Computed values

Compound; System; Method; Remark; Result
Si (Fd-3m) with Be on 0.781% of the Si sites (3.9×10²⁰ cm⁻³); periodic array of neutral dopants, at the undoped r2SCAN lattice; DFT-r2SCAN; the same calculation in HSE06 missed its lab check; SOC-induced change in optical effective mass (undoped host, rigid bands, same hole concentration) 2 %
F-43m CdTe host with lithium incorporated at 6.25% of the cadmium lattice positions (9.0×10²⁰ cm⁻³); periodically repeated neutral impurities, r2SCAN+rVV10 lattice of the pure host; DFT-r2SCAN; the same calculation in HSE06 missed its lab check; SOC-induced change in optical effective mass (undoped host, rigid bands, same hole concentration) 15 %
BP (F-43m) with Se on 6.25% of the P sites (2.7×10²¹ cm⁻³); periodic array of neutral dopants, at the undoped r2SCAN lattice; DFT-r2SCAN; the same calculation in HSE06 missed its lab check; change in the electron optical mass on including SOC (rigid bands of the undoped host filled with as many electrons) 0.0 %
F-43m AlP host with zinc incorporated at 3.12% of the aluminum lattice positions (7.6×10²⁰ cm⁻³); host at its undoped r2SCAN lattice constants, with an ordered array of neutral impurities; DFT-r2SCAN; the same calculation in HSE06 missed its lab check; SOC-induced change in optical effective mass (undoped host, rigid bands, same hole concentration) 5 %